First-principles data

Formula & Symmetry & System & Functional & IP [eV] \\
\hline
monoclinic HfO2 & P21/c & (110) surface, 3.6 Å film & TM & 6.57 \\
(100)-oriented orthorhombic Al$_{5}$AsSb$_{4}$ surface & Imm2 & 6.4 Å film & MS-PBEl & 5.12 \\